Computed values

1. In2Te3 in No. 166: LDA near-Fermi-level density of states (DOS, window half-width ≈ 0.2 eV) 0.294 states/eV per atom
2. h-TiAl2: r²SCAN near-Fermi-level density of states (DOS, window half-width ≈ 0.2 eV) 0.392 states/eV per atom
3. hcp Co (0001) surface, 8.0 Å thick film: LDA (VWN) near-Fermi-level density of states (DOS, window half-width ≈ 0.2 eV) 0.871 states/eV per atom, spin polarization around the Fermi energy -63.00 %, largest single-site spin moment (m_max) 1.748 Bohr magnetons
4. TiC (10-10) surface in No. 194, 6.2 Å thick film: vdW-DF-cx near-Fermi-level density of states (DOS, window half-width ≈ 0.2 eV) 0.160 states/eV per atom
5. Ni2InSb (100) surface in No. 31, 3.8 Å thick film: GGA-PBE near-Fermi-level density of states (DOS, window half-width ≈ 0.2 eV) 1.023 states/eV per atom
6. α-WP2: GGA-PBEsol near-Fermi-level density of states (DOS, window half-width ≈ 0.2 eV) 0.274 states/eV per atom
7. TiNb2CN2 (110) surface in No. 107, 4.4 Å thick film: GGA-PBE near-Fermi-level density of states (DOS, window half-width ≈ 0.2 eV) 0.581 states/eV per atom
8. Nb2Cr2CN in P4mm, (110) surface, 8.5 Å film: GGA-PBE (remark: doubtful) near-Fermi-level density of states (DOS, window half-width ≈ 0.2 eV) 0.610 states/eV per atom
9. Heusler TiFe2Sn (110) surface in No. 225, 8.4 Å thick film: LDA near-Fermi-level density of states (DOS, window half-width ≈ 0.2 eV) 1.035 states/eV per atom, spin polarization around the Fermi energy -47.26 %, largest single-site spin moment (m_max) 0.969 Bohr magnetons
10. hcp Ag (10-10) surface in No. 194, 9.9 Å thick film: GGA-PBE near-Fermi-level density of states (DOS, window half-width ≈ 0.2 eV) 0.289 states/eV per atom
11. δ-TiN (110) surface, 7.5 Å thick film: GGA-PBEsol near-Fermi-level density of states (DOS, window half-width ≈ 0.2 eV) 0.488 states/eV per atom
12. Ag2CuSn (010) surface in No. 11, 6.9 Å thick film: RPBE (remark: doubtful) near-Fermi-level density of states (DOS, window half-width ≈ 0.2 eV) 0.326 states/eV per atom
13. PdNiSi in P-62m, (10-10) surface, 5.3 Å film: GGA-PBE near-Fermi-level density of states (DOS, window half-width ≈ 0.2 eV) 0.426 states/eV per atom
14. FeNiB2, (010) film, ≈9-Å-thick layer with the outermost Fe substituted by Co, indices in the ordered crystal's lattice basis: r²SCAN near-Fermi-level density of states (DOS, window half-width ≈ 0.2 eV) 0.444 states/eV per atom
15. AgAu2 in No. 71: GGA-PBEsol near-Fermi-level density of states (DOS, window half-width ≈ 0.2 eV) 0.260 states/eV per atom, Fermi-surface average of vF 12.17 10⁵ m/s
16. CuBiOTe in P4/nmm, (100) surface, 6.1 Å film: GGA-PBE (remark: doubtful) near-Fermi-level density of states (DOS, window half-width ≈ 0.2 eV) 0.155 states/eV per atom